Relaxed structures from a DFT study of interstitial H near the interface of amorphous HfO2 on monolayer MoS2

They can include metastable forms and reference structures, such as a clean host or a free molecule. Learned potentials proposed many of the starting structures, and made any amorphous part.

A periodic cell (H9Hf46Mo16O96S32, net moment 1 μB), relaxed in r2SCAN+rVV10:
199
Lattice="12.6898 0 0 0 10.9897 0 0 0 19.6023" pbc="T T T"
H 2.253 6.467 0.904
S 1.118 7.162 1.137
S 10.866 6.96 1.438
S 12.508 9.792 1.438
S 1.419 1.498 1.522
S 4.572 1.503 1.547
S 7.724 1.493 1.508
S 10.922 1.502 1.515
S 9.329 4.21 1.513
S 12.524 4.193 1.485
S 7.714 6.973 1.503
S 6.152 9.746 1.544
S 3.036 9.763 1.49
S 9.326 9.761 1.481
S 3.003 4.243 1.595
S 6.144 4.23 1.554
S 4.551 6.986 1.59
Mo 9.322 6.064 3.036
Mo 12.502 6.062 2.969
Mo 1.413 8.824 2.97
Mo 10.942 8.808 2.982
Mo 2.986 0.573 3.089
Mo 6.161 0.575 3.096
Mo 9.325 0.581 3.051
Mo 12.508 0.568 3.055
Mo 1.401 3.315 3.099
Mo 4.583 3.306 3.133
Mo 7.749 3.317 3.077
Mo 10.928 3.328 3.071
Mo 6.171 6.071 3.105
Mo 4.576 8.825 3.097
Mo 7.748 8.81 3.052
Mo 3.05 6.033 3.208
S 1.382 6.996 4.548
S 10.935 6.982 4.537
S 9.372 9.698 4.545
S 12.53 9.686 4.548
S 1.373 1.465 4.631
S 7.755 1.488 4.638
S 10.902 1.477 4.62
S 9.342 4.251 4.624
S 12.503 4.283 4.606
S 7.778 6.994 4.626
S 2.952 9.709 4.614
S 6.182 9.726 4.649
S 4.572 1.463 4.672
S 2.999 4.195 4.72
S 6.189 4.236 4.66
S 4.624 7.005 4.702
H 9.012 10.09 6.681
H 11.238 7.411 6.971
O 2.463 2.008 7.227
H 9.004 3.385 7.157
O 12.041 2.553 7.332
O 11.862 10.63 7.255
H 6.271 5.402 7.416
O 12.112 7.486 7.372
O 9.114 10.774 7.351
Hf 10.701 1.172 7.548
O 6.684 6.275 7.539
O 1.559 4.735 7.61
O 3.609 6.594 7.615
O 5.297 3.845 7.776
O 4.275 9.763 7.816
O 8.928 2.785 7.919
O 1.872 9.749 7.963
Hf 3.067 0.485 8.318
O 5.137 1.058 8.257
Hf 1.013 2.824 8.344
Hf 3.564 4.701 8.256
O 10.987 4.957 8.349
Hf 12.626 9.263 8.405
O 7.534 8.947 8.473
Hf 0.071 5.792 8.568
Hf 3.223 8.188 8.634
Hf 6.558 2.56 8.652
Hf 5.947 10.18 8.845
O 1.267 7.481 9.062
O 7.468 0.645 9.245
O 1.003 1.079 9.296
Hf 7.17 7.012 9.255
O 10.444 0.687 9.442
O 9.08 6.4 9.423
O 10.672 8.819 9.407
Hf 9.068 10.033 9.403
O 2.951 3.169 9.572
O 7.441 4.373 9.553
Hf 9.575 4.369 9.612
O 5.264 8.053 9.572
O 0.567 4.228 9.911
O 3.663 5.531 10.142
O 3.132 0.147 10.321
O 12.159 6.517 10.445
O 0.409 9.671 10.36
O 5.915 2.509 10.516
O 11.094 3.162 10.581
O 3.026 8.261 10.769
O 8.409 8.511 10.847
O 5.757 10.544 10.779
Hf 10.181 7.324 10.937
O 8.528 2.624 11.009
O 6.47 6.196 11.09
Hf 1.132 0.487 11.192
Hf 0.849 7.902 11.18
Hf 10.281 1.538 11.323
Hf 4.585 6.933 11.302
O 8.846 10.904 11.312
Hf 7.072 1.036 11.424
Hf 2.894 3.974 11.429
O 10.225 5.31 11.383
Hf 6.811 4.134 11.55
Hf 12.168 4.646 11.637
Hf 4.003 10.153 11.856
O 1.477 5.419 11.964
O 1.756 2.274 12.087
O 11.61 8.234 12.129
O 12.017 0.73 12.204
O 4.844 4.239 12.264
O 5.21 8.571 12.485
O 2.039 10.212 12.493
Hf 8.231 9.27 12.761
O 6.825 2.41 13.036
O 8.168 4.654 13.029
O 9.251 7.367 12.987
O 1.477 7.86 13.044
O 4.506 0.586 13.057
O 3.728 6.529 13.145
O 7.109 10.855 13.182
O 9.782 1.668 13.303
O 12.284 3.555 13.37
O 9.927 9.807 13.521
O 2.753 4 13.674
O 12.171 6.13 13.661
Hf 1.761 6.048 13.996
Hf 11.155 0.33 14.144
Hf 1.3 2.567 14.139
Hf 11.031 7.919 14.058
O 5.999 5.931 14.188
Hf 8.512 2.994 14.28
Hf 5.007 7.728 14.336
Hf 4.615 4.443 14.433
Hf 8.034 6.262 14.391
O 7.166 8.294 14.395
Hf 1.578 9.424 14.392
Hf 5.873 0.859 14.451
O 12.228 9.561 14.559
O 1.686 0.509 14.671
O 3.532 9.068 14.846
O 4.766 2.481 15.127
O 9.98 6.152 15.135
Hf 11.546 4.756 15.18
O 12.423 1.734 15.348
O 0.916 4.536 15.326
O 1.34 7.504 15.396
O 7.502 1.766 15.535
O 10.164 3.248 15.464
O 7.795 4.506 15.509
O 3.413 5.796 15.471
O 5.686 10.271 15.668
O 10.158 0.514 15.816
O 9.893 8.692 15.878
O 2.244 2.566 16.105
O 11.968 6.516 16.439
O 5.223 7.767 16.368
O 7.829 6.905 16.473
O 5.271 4.482 16.593
Hf 7.065 8.869 16.591
Hf 1.259 0.691 16.718
O 1.62 9.646 16.658
Hf 3.876 9.483 16.855
Hf 11.204 2.063 17.04
Hf 4.215 2.433 17.092
Hf 10.145 7.093 17.107
O 11.815 4.057 17.165
O 8.055 10.507 17.166
O 3.325 0.502 17.296
Hf 1.208 3.955 17.292
Hf 7.18 5.047 17.326
Hf 0.797 7.705 17.265
O 12.051 0.1 17.409
Hf 3.793 5.963 17.436
Hf 10.235 10.162 17.362
Hf 7.729 1.533 17.503
O 3.05 7.886 17.819
O 5.784 1.546 17.914
O 1.617 5.893 17.86
O 11.572 8.455 17.928
O 0.53 2.185 18.015
O 3.235 3.97 18.049
O 7.811 3.416 18.143
O 5.634 9.406 18.147
O 9.727 1.251 18.2
O 9.149 5.639 18.225
O 8.915 8.483 18.252
O 5.651 6.065 18.518
H 5.83 10.273 18.534
H 9.527 4.848 18.628
H 5.805 6.867 19.033
H 8.771 8.283 19.183

A periodic cell (H9Hf46Mo16O96S32, net moment 1 μB), relaxed in r2SCAN+rVV10:
199
Lattice="12.6898 0 0 0 10.9897 0 0 0 19.6023" pbc="T T T"
H 11.841 6.391 0.945
S 10.684 7.061 1.181
S 7.756 1.422 1.514
S 10.979 1.428 1.531
S 9.384 4.122 1.503
S 6.172 4.16 1.547
S 7.721 6.905 1.495
S 9.36 9.722 1.486
S 12.607 9.676 1.476
S 1.468 1.421 1.558
S 4.601 1.426 1.571
S 3.033 4.161 1.613
S 12.584 4.153 1.566
S 1.47 6.894 1.57
S 4.585 6.925 1.595
S 3.055 9.67 1.556
S 6.18 9.674 1.56
Mo 9.361 5.988 2.996
Mo 10.985 8.749 2.972
Mo 3.031 0.498 3.132
Mo 6.199 0.507 3.112
Mo 9.364 0.516 3.06
Mo 12.555 0.484 3.078
Mo 4.624 3.244 3.143
Mo 7.787 3.253 3.069
Mo 10.97 3.253 3.093
Mo 6.199 5.997 3.102
Mo 1.458 8.739 3.085
Mo 4.623 8.749 3.134
Mo 7.791 8.74 3.054
Mo 1.451 3.226 3.152
Mo 3.044 5.996 3.16
Mo 12.618 5.958 3.177
S 10.946 6.917 4.529
S 7.796 1.432 4.641
S 10.936 1.402 4.632
S 9.376 4.194 4.612
S 7.828 6.912 4.61
S 9.414 9.625 4.551
S 12.535 9.62 4.589
S 1.413 1.372 4.671
S 4.623 1.407 4.694
S 12.544 4.14 4.701
S 3.047 4.154 4.719
S 6.236 4.171 4.663
S 1.469 6.93 4.71
S 4.65 6.916 4.696
S 3.021 9.648 4.678
S 6.241 9.655 4.667
H 9.009 10.088 6.678
H 11.218 7.432 6.964
H 8.985 3.4 7.15
O 2.461 2.04 7.229
O 12.023 2.567 7.348
O 11.855 10.65 7.256
O 9.105 10.779 7.343
H 6.256 5.421 7.41
O 12.095 7.505 7.362
Hf 10.685 1.185 7.543
O 6.67 6.294 7.532
O 1.547 4.755 7.605
O 3.601 6.611 7.613
O 5.286 3.864 7.772
O 4.265 9.783 7.814
O 8.909 2.801 7.913
O 1.862 9.769 7.956
Hf 3.057 0.506 8.314
O 5.127 1.078 8.254
Hf 1.002 2.845 8.346
Hf 3.552 4.717 8.251
O 10.971 4.977 8.34
Hf 12.616 9.279 8.401
O 7.522 8.962 8.471
Hf 6.548 2.579 8.647
Hf 0.056 5.811 8.558
Hf 3.212 8.207 8.627
Hf 5.937 10.198 8.84
O 1.253 7.5 9.052
O 7.458 0.663 9.239
Hf 7.157 7.027 9.249
O 0.998 1.096 9.29
O 10.429 0.704 9.438
O 9.068 6.42 9.418
O 10.662 8.837 9.403
Hf 9.056 10.049 9.399
O 7.428 4.396 9.548
O 2.938 3.189 9.574
Hf 9.562 4.389 9.606
O 5.252 8.071 9.567
O 0.55 4.25 9.902
O 3.655 5.548 10.138
O 3.125 0.169 10.315
O 12.146 6.536 10.436
O 0.4 9.691 10.354
O 5.904 2.529 10.511
O 11.081 3.181 10.575
O 3.014 8.281 10.76
O 8.398 8.531 10.843
O 5.749 10.562 10.774
Hf 10.169 7.344 10.933
O 8.516 2.644 11.002
O 6.457 6.215 11.087
Hf 1.121 0.509 11.187
Hf 0.836 7.921 11.171
Hf 10.269 1.558 11.316
Hf 4.573 6.954 11.296
O 8.833 10.923 11.309
Hf 7.061 1.056 11.42
Hf 2.888 3.994 11.428
O 10.212 5.329 11.377
Hf 6.799 4.154 11.545
Hf 12.155 4.667 11.631
Hf 3.994 10.176 11.85
O 1.467 5.438 11.955
O 1.744 2.296 12.083
O 11.599 8.254 12.123
O 12.006 0.75 12.198
O 4.834 4.256 12.264
O 5.197 8.592 12.48
O 2.031 10.238 12.487
Hf 8.221 9.293 12.756
O 4.498 0.613 13.046
O 6.815 2.431 13.031
O 8.155 4.675 13.022
O 9.241 7.389 12.983
O 1.468 7.883 13.031
O 3.716 6.548 13.14
O 7.098 10.877 13.179
O 9.77 1.689 13.297
O 12.27 3.575 13.363
O 9.918 9.828 13.516
O 12.157 6.147 13.642
O 2.74 4.023 13.671
Hf 1.75 6.07 13.984
Hf 11.144 0.351 14.138
Hf 1.286 2.591 14.134
Hf 11.024 7.937 14.054
O 5.984 5.953 14.187
Hf 8.499 3.016 14.275
Hf 4.994 7.751 14.331
Hf 5.86 0.885 14.445
Hf 4.6 4.467 14.433
Hf 8.019 6.284 14.382
O 7.153 8.317 14.389
Hf 1.569 9.451 14.379
O 12.219 9.582 14.553
O 1.672 0.538 14.663
O 3.523 9.099 14.835
O 4.749 2.503 15.124
O 9.96 6.168 15.124
Hf 11.532 4.779 15.165
O 12.409 1.758 15.345
O 0.901 4.562 15.32
O 1.335 7.531 15.375
O 7.488 1.792 15.532
O 10.15 3.271 15.458
O 7.774 4.526 15.501
O 3.398 5.821 15.472
O 5.674 10.302 15.667
O 10.146 0.536 15.81
O 9.883 8.717 15.872
O 2.227 2.594 16.104
O 11.949 6.563 16.392
O 5.215 7.8 16.36
O 7.815 6.926 16.462
O 5.249 4.5 16.594
Hf 7.055 8.893 16.587
O 1.607 9.675 16.641
Hf 1.243 0.718 16.712
Hf 3.866 9.514 16.845
Hf 11.188 2.091 17.034
Hf 4.196 2.464 17.089
Hf 10.126 7.113 17.092
O 11.794 4.094 17.159
Hf 0.787 7.735 17.236
O 8.041 10.538 17.158
O 3.307 0.53 17.291
Hf 1.188 3.985 17.289
Hf 7.16 5.07 17.316
O 12.035 0.12 17.405
Hf 3.766 5.989 17.441
Hf 10.218 10.189 17.355
Hf 7.71 1.559 17.5
O 1.578 5.929 17.847
O 3.032 7.914 17.796
O 5.764 1.575 17.911
O 11.561 8.461 17.936
O 0.505 2.214 18.007
O 3.208 4.003 18.048
O 7.792 3.442 18.141
O 5.621 9.429 18.144
O 9.711 1.279 18.193
O 9.138 5.646 18.202
O 8.883 8.506 18.227
O 5.634 6.098 18.507
H 5.817 10.291 18.541
H 9.504 4.844 18.593
H 5.791 6.913 18.998
H 8.749 8.314 19.16

A periodic cell (H9Hf46Mo16O96S32, net moment 1 μB), relaxed in r2SCAN+rVV10:
199
Lattice="12.6898 0 0 0 10.9897 0 0 0 19.6023" pbc="T T T"
H 0.373 6.454 0.997
S 1.519 7.159 1.183
S 1.235 1.496 1.539
S 4.403 1.5 1.532
S 7.572 1.497 1.523
S 2.81 4.207 1.532
S 5.996 4.226 1.524
S 4.442 6.999 1.517
S 7.582 6.978 1.507
S 10.754 6.955 1.523
S 2.855 9.792 1.494
S 5.991 9.758 1.536
S 9.164 9.764 1.516
S 12.334 9.765 1.466
S 10.754 1.508 1.561
S 9.179 4.218 1.562
S 12.336 4.216 1.562
Mo 2.829 6.069 3.022
Mo 1.24 8.83 2.994
Mo 10.771 8.813 3.029
Mo 2.82 0.584 3.094
Mo 5.988 0.584 3.093
Mo 9.151 0.582 3.087
Mo 12.343 0.561 3.084
Mo 1.234 3.314 3.113
Mo 4.408 3.326 3.088
Mo 7.573 3.32 3.091
Mo 10.754 3.316 3.137
Mo 5.998 6.071 3.07
Mo 9.148 6.071 3.085
Mo 4.406 8.827 3.071
Mo 7.569 8.812 3.059
Mo 12.29 6.026 3.165
S 2.834 4.267 4.638
S 5.99 4.253 4.639
S 1.242 6.994 4.562
S 4.393 6.984 4.612
S 7.563 6.998 4.631
S 10.708 7.007 4.64
S 2.798 9.713 4.617
S 5.992 9.727 4.641
S 9.175 9.698 4.572
S 12.364 9.687 4.576
S 1.223 1.467 4.651
S 4.403 1.496 4.655
S 7.566 1.492 4.657
S 10.735 1.455 4.665
S 9.146 4.25 4.665
S 12.339 4.222 4.703
H 9.014 10.096 6.688
H 11.276 7.414 6.968
O 2.504 2.008 7.214
H 9.034 3.379 7.155
O 12.078 2.552 7.338
O 11.913 10.643 7.264
H 6.311 5.392 7.428
O 12.155 7.489 7.362
O 9.165 10.765 7.366
O 6.726 6.265 7.548
Hf 10.737 1.174 7.552
O 1.608 4.737 7.607
O 3.66 6.592 7.627
O 5.343 3.843 7.783
O 4.322 9.767 7.811
O 8.966 2.782 7.92
O 1.918 9.753 7.96
Hf 3.113 0.49 8.312
O 5.185 1.059 8.253
Hf 1.056 2.826 8.337
Hf 3.612 4.699 8.266
O 11.029 4.961 8.34
Hf 12.671 9.264 8.4
O 7.581 8.945 8.473
Hf 0.116 5.793 8.56
Hf 3.268 8.194 8.628
Hf 6.607 2.557 8.654
Hf 5.994 10.179 8.842
O 1.311 7.483 9.054
O 7.514 0.643 9.25
O 1.056 1.082 9.291
Hf 7.221 7.011 9.256
O 10.487 0.684 9.448
O 9.13 6.4 9.423
O 10.723 8.815 9.408
Hf 9.117 10.028 9.408
O 2.994 3.163 9.573
O 7.492 4.37 9.556
Hf 9.626 4.369 9.607
O 5.314 8.056 9.567
O 0.6 4.228 9.894
O 3.725 5.517 10.152
O 3.184 0.148 10.316
O 12.211 6.515 10.442
O 0.455 9.676 10.354
O 5.965 2.507 10.519
O 11.14 3.158 10.578
O 3.074 8.261 10.757
O 8.459 8.506 10.848
O 5.805 10.542 10.776
Hf 10.234 7.32 10.939
O 8.575 2.62 11.014
O 6.518 6.194 11.09
Hf 1.181 0.49 11.185
Hf 0.895 7.908 11.17
Hf 10.33 1.537 11.325
Hf 4.636 6.941 11.291
O 8.895 10.899 11.317
Hf 7.121 1.032 11.425
Hf 2.965 3.959 11.437
O 10.277 5.307 11.378
Hf 6.868 4.131 11.553
Hf 12.222 4.642 11.631
Hf 4.055 10.158 11.855
O 1.537 5.394 11.957
O 1.811 2.269 12.085
O 11.663 8.235 12.128
O 12.069 0.728 12.203
O 4.907 4.22 12.276
O 5.26 8.572 12.479
O 2.089 10.211 12.483
Hf 8.288 9.268 12.761
O 6.882 2.404 13.042
O 8.224 4.649 13.032
O 9.309 7.363 12.988
O 1.537 7.853 13.026
O 4.561 0.594 13.05
O 3.785 6.52 13.134
O 7.158 10.847 13.181
O 9.834 1.662 13.307
O 12.335 3.546 13.364
O 9.983 9.801 13.527
O 12.225 6.12 13.637
O 2.815 3.99 13.676
Hf 1.822 6.041 13.98
Hf 11.211 0.324 14.142
Hf 1.354 2.563 14.134
Hf 11.093 7.909 14.06
O 6.057 5.925 14.189
Hf 8.567 2.99 14.284
Hf 5.061 7.72 14.326
Hf 5.929 0.863 14.447
Hf 4.674 4.436 14.437
Hf 8.091 6.259 14.39
O 7.222 8.291 14.39
Hf 1.638 9.422 14.376
O 12.288 9.555 14.555
O 1.741 0.511 14.662
O 3.597 9.078 14.826
O 4.823 2.478 15.134
O 10.032 6.142 15.131
Hf 11.602 4.752 15.162
O 12.479 1.73 15.347
O 0.972 4.535 15.314
O 1.413 7.504 15.369
O 7.558 1.762 15.54
O 10.221 3.244 15.462
O 7.848 4.504 15.513
O 3.472 5.793 15.469
O 5.747 10.28 15.672
O 10.217 0.507 15.817
O 9.959 8.688 15.885
O 2.299 2.565 16.102
O 5.288 7.774 16.349
O 12.029 6.538 16.383
O 7.892 6.908 16.476
O 5.327 4.479 16.602
Hf 7.125 8.869 16.578
O 1.681 9.649 16.636
Hf 1.314 0.692 16.71
Hf 3.94 9.489 16.835
Hf 11.259 2.067 17.035
Hf 4.268 2.432 17.097
Hf 10.214 7.085 17.106
O 11.868 4.071 17.154
Hf 0.868 7.708 17.233
O 8.114 10.5 17.178
O 3.378 0.503 17.293
Hf 1.261 3.959 17.282
Hf 7.236 5.048 17.328
O 12.11 0.096 17.411
Hf 3.845 5.961 17.437
Hf 10.297 10.16 17.363
Hf 7.78 1.528 17.509
O 3.109 7.886 17.776
O 5.834 1.544 17.921
O 1.654 5.898 17.851
O 11.658 8.429 17.938
O 0.577 2.192 18.005
O 3.284 3.974 18.047
O 7.858 3.414 18.146
O 5.697 9.384 18.139
O 9.782 1.253 18.195
O 9.21 5.633 18.224
O 9.012 8.481 18.265
O 5.707 6.092 18.508
H 5.898 10.238 18.549
H 9.583 4.844 18.634
H 5.868 6.929 18.961
H 8.89 8.29 19.2

A periodic cell (H9Hf46Mo16O96S32, charge +1), relaxed in r2SCAN+rVV10:
199
Lattice="12.6898 0 0 0 10.9897 0 0 0 19.6023" pbc="T T T"
S 7.815 1.319 1.512
S 11.03 1.323 1.528
S 6.234 4.068 1.544
S 9.441 4.053 1.513
S 12.632 4.056 1.535
S 7.825 6.814 1.519
S 11.037 6.797 1.492
S 9.442 9.577 1.516
S 12.64 9.563 1.504
S 1.514 1.319 1.553
S 4.655 1.325 1.571
S 3.092 4.061 1.593
S 1.537 6.805 1.575
S 4.65 6.827 1.59
S 3.107 9.574 1.557
S 6.245 9.572 1.573
Mo 9.431 5.898 3.05
Mo 11.043 8.636 3.041
Mo 3.081 0.404 3.13
Mo 6.253 0.411 3.114
Mo 9.421 0.413 3.064
Mo 12.605 0.39 3.085
Mo 1.5 3.142 3.131
Mo 4.677 3.148 3.136
Mo 7.844 3.155 3.067
Mo 11.026 3.157 3.084
Mo 3.097 5.893 3.148
Mo 6.261 5.902 3.103
Mo 12.611 5.891 3.085
Mo 1.514 8.648 3.095
Mo 7.849 8.643 3.079
Mo 4.675 8.651 3.135
S 7.85 1.336 4.639
S 10.989 1.317 4.63
S 9.431 4.079 4.624
S 7.868 6.817 4.633
S 11.002 6.811 4.598
S 9.456 9.543 4.585
S 12.606 9.54 4.621
S 1.464 1.295 4.663
S 4.673 1.315 4.692
S 3.093 4.059 4.707
S 6.288 4.071 4.659
S 12.592 4.078 4.657
S 1.49 6.818 4.672
S 4.697 6.813 4.69
S 3.077 9.555 4.683
S 6.284 9.562 4.676
H 9 10.101 6.691
H 11.185 7.451 7.018
O 2.438 2.058 7.221
H 8.981 3.41 7.155
O 12.008 2.585 7.335
O 11.842 10.667 7.262
H 6.256 5.436 7.408
O 12.074 7.529 7.386
O 9.094 10.797 7.352
Hf 10.672 1.201 7.547
O 6.663 6.312 7.533
O 1.534 4.779 7.6
O 3.584 6.643 7.592
O 5.284 3.89 7.77
O 4.253 9.819 7.813
O 8.902 2.815 7.921
O 1.85 9.802 7.963
Hf 3.546 4.748 8.23
Hf 3.049 0.539 8.318
O 5.12 1.103 8.257
Hf 0.985 2.87 8.331
O 10.98 4.99 8.353
Hf 12.604 9.306 8.413
O 7.516 8.985 8.477
Hf 6.542 2.597 8.641
Hf 0.056 5.839 8.563
Hf 3.195 8.24 8.611
Hf 5.928 10.221 8.842
O 1.245 7.529 9.056
Hf 7.157 7.052 9.241
O 7.449 0.681 9.253
O 0.977 1.131 9.295
O 10.417 0.727 9.448
O 9.066 6.446 9.42
O 10.652 8.865 9.422
Hf 9.042 10.074 9.412
O 7.431 4.409 9.547
O 2.937 3.212 9.554
Hf 9.562 4.415 9.611
O 5.244 8.104 9.551
O 0.574 4.274 9.925
O 3.629 5.585 10.116
O 3.107 0.212 10.324
O 12.133 6.563 10.437
O 0.392 9.717 10.37
O 5.901 2.545 10.508
O 11.077 3.208 10.593
O 3.001 8.33 10.748
O 5.735 10.582 10.783
Hf 10.161 7.376 10.943
O 8.385 8.556 10.859
O 8.5 2.661 11.03
O 6.437 6.229 11.07
Hf 1.107 0.54 11.186
Hf 0.827 7.94 11.176
Hf 10.256 1.582 11.322
Hf 4.562 6.995 11.255
O 8.815 10.944 11.328
Hf 7.042 1.075 11.434
Hf 2.834 4.032 11.386
O 10.203 5.359 11.382
Hf 6.786 4.172 11.527
Hf 12.146 4.708 11.636
Hf 3.977 10.203 11.845
O 1.448 5.501 11.95
O 1.729 2.33 12.096
O 11.598 8.274 12.145
O 11.998 0.779 12.216
O 4.793 4.246 12.235
O 5.157 8.608 12.493
O 2.022 10.285 12.507
Hf 8.219 9.322 12.773
O 6.767 2.454 13.048
O 8.145 4.679 13.003
O 9.228 7.418 12.992
O 1.464 7.933 13.042
O 4.475 0.618 13.075
O 3.691 6.56 13.072
O 7.081 10.9 13.213
O 9.759 1.692 13.303
O 12.283 3.616 13.389
O 9.931 9.843 13.522
O 12.141 6.161 13.591
O 2.702 4.075 13.685
Hf 1.752 6.117 13.977
Hf 11.141 0.364 14.139
Hf 1.279 2.622 14.14
O 5.975 5.954 14.13
Hf 11.024 7.942 14.077
Hf 8.472 3.014 14.257
Hf 4.6 4.461 14.341
Hf 7.998 6.295 14.349
Hf 4.937 7.723 14.313
O 7.11 8.329 14.392
Hf 1.571 9.494 14.383
Hf 5.826 0.892 14.473
O 12.215 9.587 14.621
O 1.66 0.583 14.687
O 3.518 9.127 14.879
O 4.695 2.534 15.133
Hf 11.508 4.816 15.115
O 9.921 6.166 15.104
O 12.4 1.81 15.358
O 10.14 3.293 15.414
O 0.89 4.691 15.38
O 3.508 5.923 15.392
O 1.381 7.562 15.392
O 7.777 4.533 15.473
O 7.45 1.813 15.552
O 5.637 10.325 15.735
O 10.123 0.577 15.8
O 9.707 8.774 15.88
O 2.183 2.671 16.156
O 11.878 6.794 16.195
O 7.819 6.915 16.447
O 5.216 7.772 16.367
O 5.313 4.506 16.603
Hf 7.083 8.899 16.567
Hf 1.215 0.79 16.728
O 1.596 9.736 16.68
Hf 3.848 9.566 16.867
Hf 11.123 2.153 17.008
Hf 4.154 2.624 17.08
O 11.711 4.197 17.117
Hf 10.054 7.17 17.058
Hf 0.652 7.89 17.179
O 7.992 10.566 17.192
O 3.306 0.587 17.27
Hf 1.09 4.074 17.322
Hf 7.266 5.04 17.316
Hf 4.061 6.15 17.322
O 12.012 0.192 17.403
Hf 10.167 10.258 17.364
Hf 7.643 1.568 17.523
O 2.939 7.811 17.745
O 5.698 1.751 17.924
O 3.103 4.364 17.94
O 11.466 8.56 17.891
O 0.446 2.32 18.004
O 7.925 3.428 18.135
O 9.685 1.279 18.18
O 9.167 5.698 18.232
O 0.901 6.054 18.209
O 8.806 8.517 18.237
O 5.594 9.334 18.159
O 5.815 6.128 18.502
H 9.596 4.937 18.642
H 5.816 10.09 18.718
H 1.419 6.18 19.022
H 6.024 6.929 19
H 8.661 8.307 19.166
